| Compound | Symmetry | System | Functional | Remark | Highest phonon wavenumber at q = 0 (without LO–TO splitting) [1/cm] |
|---|---|---|---|---|---|
| Fe5Co | Cmmm | on the lattice of Fe5Ir | DFT-r2SCAN | without LO-TO splitting | 267 |